First-principles data

the reaction SiCl3I* → SiCl3* + I* on Mo/Si-terminated tetragonal MoSi2(110) was studied in r2SCAN+rVV10//rev-vdW-DF2 (remark: the same calculation in rev-vdW-DF2 missed its lab check), where its activation barrier relative to the adsorbed reactant equals 0.20 eV and its E_a,app (from the gas-phase reactant) equals -1.92 eV.
Within r2SCAN, a twin boundary on the (505̄3) plane of WC-type TaN (remark: a lower structure may exist) is found to have a min. N-N interatomic distance, d_min of 2.66 Å, a min. N-Ta interatomic distance, d_min of 2.01 Å and a min. Ta-Ta interatomic distance, d_min of 2.76 Å.
Within PBEsol ΔSCF on r2SCAN+rVV10 geometries, an F atom (bonded to C, and to Zr of the surface) of intact adsorbed CHF3 on ZrO₂(1̄11) (monoclinic, clean surface) (coverage 0.75 × 10¹⁴ cm⁻²) (remark: not checked against measurements) is found to have a chemical shift ΔE_b of the fluorine 1s binding energy relative to fluorine bonded to carbon in CHF₃ vapour of -0.91 eV.
Within transition-state theory on HSE06-D3(BJ)//r2SCAN+rVV10, the reaction AsH3(g) + Cl* → AsH2* + HCl(g) (exchange with a surface group; the molecule's H atom bonds to the surface group's Cl atom, and the rest of the molecule stays on the surface) at a surface In atom on InP(111)A-2×2, otherwise clean (neighbouring P site occupied by H, cell area 1.80 nm²) (remark: not checked against measurements; the barrier may be largely the molecule's release from another site; the products lie above the transition state; the saddle may be that of another motion) is found to have a log10(rate/s⁻¹) per free site from the gas at 1 Torr, 400 °C of -0.6, a log10(rate/s⁻¹) per free site from the gas at 1 Torr, 550 °C of 0.1, a log10(rate/s⁻¹) per free site from the gas at 1 Torr, 700 °C of 0.7, a log10 k_ads→TS (k in s⁻¹) at 400 °C of 4.8, a log10 k_ads→TS (k in s⁻¹) at 550 °C of 6.3 and a log10 k_ads→TS (k in s⁻¹) at 700 °C of 7.3.
The etch step (*N)SnF3 + HF(g) → *NH + SnF4(g) (HF breaking the last Sn-N back bond; once the site has reacted with 2 HF; Sn in place of the reacting Si atom; the site also has a dative bond to *NH; the site also has a dative bond to *NH2) on β-Si3N4(0001) with 6.0 NH2 and 6.0 NH per nm² (1.50 nm² cell) was studied in transition-state theory on RPBE//r2SCAN+rVV10 (remark: r2SCAN+rVV10 missed its lab check on barriers), where its log10 of the elementary-step rate constant in s⁻¹ from the adsorbed state at T = 25 °C equals -10.2, its log10 of the elementary-step rate constant in s⁻¹ from the adsorbed state at T = 250 °C equals -0.4 and its log10 of the elementary-step rate constant in s⁻¹ from the adsorbed state at T = 600 °C equals 4.9.
a wurtzite-phase AlN(0001) film with top and bottom RhAl(110) electrodes shorted together (8 cation planes thick, CsCl-type RhAl strained to fit the film, abrupt single-domain model, polarized from bottom to top, with one N vacancy in the outermost layer at the bottom interface, one per 83 Å², neutral cell) was studied in RPBE on r2SCAN+rVV10 geometries (remark: not checked against measurements; the electrode is strained by up to 6.4%; an electrode reconstructed), where its ΔE_vac (ref. N₂, 0 K, uncorrected) equals 1.87 eV.
Within PBEsol on rescaled r2SCAN geometries, a freestanding 0.38 nm (101) film of W₂N (I4₁/amd) (6 atomic layers thick, W termination on both surfaces, each cut 0.94 Å above the underlying N/W plane, T = 300 K, I ∥ [11̄1̄]) (remark: not checked against measurements) is found to have a ballistic conductance per unit width for a Fermi level shift of -0.2 eV of 5.08 G₀/nm, a ballistic conductance per unit width for a Fermi level shift of -0.1 eV of 4.96 G₀/nm, a ballistic conductance per unit width for a Fermi level shift of +0.1 eV of 5.04 G₀/nm and a ballistic conductance per unit width for a Fermi level shift of +0.2 eV of 4.93 G₀/nm.
a 3-atom Zn cluster on hydroxylated α-Al₂O₃(0001), with 15.3 bridging OH per nm² (lowest-energy isomer identified, without surface reaction) was studied in r2SCAN+rVV10 (remark: this method missed its lab check; the flat form isn't level), where its cluster binding energy per atom vs. separated adatoms on the surface (positive = bound) equals 0.16 eV, its detachment energy of one atom to an isolated adatom equals 0.46 eV, its formation energy per metal atom (reference: bulk metal) equals 1.26 eV and its E_b/n relative to isolated gas-phase atoms (positive = bound) equals 0.43 eV.